Calculated properties

compound; space group; method; electron complexity factor (HSE06); minimum eigenvalue of the electron effective mass tensor at the HSE06 level [m_0]; HSE06 electron effective mass along the heaviest direction [m_0]; HSE06 minimum direct CB1–CB2 splitting near the CBM [eV]; assured electron complexity factor (HSE06); assured HSE06 electron DOS effective mass [m_0]
SrZnO2; Pnma; HSE; 1; 0.32; 0.39; 1.37; 1; 0.35